When CHOH* on Rh(111) bearing 2.5 pre-adsorbed N,N′-dimethylacetamidinate (Me-amd) ligands per nm² (1.57 nm² cell, Me-amd: N,N'-dimethylacetamidinate) is calculated with rev-vdW-DF2 (remark: this method missed its lab check on clean surfaces), the formation energy relative to CH4(g), H2O(g) and H2(g) is 1.11 eV.
When an O atom (bonded to 2 Ga; 3.06 Å from the defect) at interstitial H (charge -1; as H on metal; nearest metals Ga at 1.7 Å, Ga at 1.8 Å, Ga at 2.8 Å, Ga at 3.0 Å and Ga at 3.6 Å) in amorphous ternary oxide containing gallium and zinc in a mole ratio of 5 to 1 is calculated with DFT (r2SCAN) (remark: such values missed their lab check; a learned potential made the glass; usually not the lowest form at this charge; includes a lasting rearrangement of the glass; the sign means little, as η is near 1), the nuclear quadrupole coupling constant C_Q of ¹⁷O is -4.48 MHz and the η (EFG) is 0.93.